At the Boltzmann transport with scattering in proportion to the density of states (r2SCAN's bands fitted to HSE06's, with spin-orbit coupling) level, Sb2Se3 (P-3m1) (temperature: 600, bands: hse06, doping: 19) shows a thermopower at n = 10¹⁹ cm⁻³ and T = 600 K with a scattering rate proportional to the density of states of -108 μV K⁻¹ and a Seebeck coefficient α at nh = 10¹⁹ cm⁻³ and T = 600 K with relaxation time τ ∝ 1/DOS of 182 μV K⁻¹.

At the Boltzmann transport with scattering in proportion to the density of states (r2SCAN's bands fitted to HSE06's, with spin-orbit coupling) level, Mg3Cd5Se16 (R-3) (temperature: 600, bands: hse06, doping: 19) shows a thermopower at n = 10¹⁹ cm⁻³ and T = 600 K with a scattering rate proportional to the density of states of -356 μV K⁻¹ and a Seebeck coefficient α at nh = 10¹⁹ cm⁻³ and T = 600 K with relaxation time τ ∝ 1/DOS of 415 μV K⁻¹.

At the Boltzmann transport with scattering in proportion to the density of states (r2SCAN's bands fitted to HSE06's, with spin-orbit coupling) level, barium diselenide (BaSe2) (C2/c, no. 15) (temperature: 600, bands: hse06, doping: 19) shows a thermopower at n = 10¹⁹ cm⁻³ and T = 600 K with a scattering rate proportional to the density of states of -407 μV K⁻¹ and a Seebeck coefficient α at nh = 10¹⁹ cm⁻³ and T = 600 K with relaxation time τ ∝ 1/DOS of 488 μV K⁻¹.

According to Boltzmann transport with scattering in proportion to the density of states (r2SCAN's bands fitted to HSE06's, with spin-orbit coupling), In4Te2S (Pnnm) (temperature: 600, bands: hse06, doping: 19) has a thermopower at n = 10¹⁹ cm⁻³ and T = 600 K with a scattering rate proportional to the density of states of -256 μV K⁻¹ and a Seebeck coefficient α at nh = 10¹⁹ cm⁻³ and T = 600 K with relaxation time τ ∝ 1/DOS of 282 μV K⁻¹.

According to scattering in proportion to the density of states in r2SCAN with spin-orbit coupling, AuSbTe (C2/c, no. 15) (temperature: 600, doping: 19) has a thermopower at n = 10¹⁹ cm⁻³ and T = 600 K with a scattering rate proportional to the density of states of -223 μV K⁻¹ and a Seebeck coefficient α at nh = 10¹⁹ cm⁻³ and T = 600 K with relaxation time τ ∝ 1/DOS of -133 μV K⁻¹.

According to Boltzmann transport with scattering in proportion to the density of states (r2SCAN's bands fitted to HSE06's, with spin-orbit coupling), TlRh5S8 (P-1, no. 2) (temperature: 600, bands: hse06, doping: 19) has a thermopower at n = 10¹⁹ cm⁻³ and T = 600 K with a scattering rate proportional to the density of states of -342 μV K⁻¹ and a Seebeck coefficient α at nh = 10¹⁹ cm⁻³ and T = 600 K with relaxation time τ ∝ 1/DOS of 406 μV K⁻¹.

According to Boltzmann transport with scattering in proportion to the density of states (r2SCAN's bands fitted to HSE06's, with spin-orbit coupling), ordered Cd0.5Zn0.5Sb2 (P4_1, no. 76) (temperature: 600, bands: hse06, doping: 19) has a thermopower at n = 10¹⁹ cm⁻³ and T = 600 K with a scattering rate proportional to the density of states of -230 μV K⁻¹ and a Seebeck coefficient α at nh = 10¹⁹ cm⁻³ and T = 600 K with relaxation time τ ∝ 1/DOS of 293 μV K⁻¹.